DFT results

At the r2SCAN-L level, Ir3Rb2CsSe6 (Cm) (remark: doubtful) shows a m_e* of 0.39 m0.